Simulation summary

| Crystal | Space group | Case | Functional | Remark | Energy relative to the ferromagnetic start [meV per Ni atom] |
|---|---|---|---|---|---|
| Ni₂AuAg | C2/m | AFM stacking of FM (010) layers | r²SCAN+rVV10 | doubtful: it includes the strain energy of another functional's geometry | 34.10 |
| Ni | - | AFM stacking of FM (111) layers | PW91 | doubtful: it includes the strain energy of another functional's geometry | 54.64 |
| Ni4SiPd3 | Pm | spins alternating (010) planes | DFT-LDA | doubtful: it includes the strain energy of another functional's geometry | -0.35 |
| PdNi₄ | R-3m | spin polarization neglected | PW91 | doubtful: it includes the strain energy of another functional's geometry | 63.86 |
| L10 NiAu | - | AFM stacking of FM (001) layers | GGA-PBE | - | 0.52 |